[r2SCAN] Ti₂Ni₂Al [P4₂/mnm]: ρλ along the worst axis = 28.5 ×10⁻¹⁶ Ω m²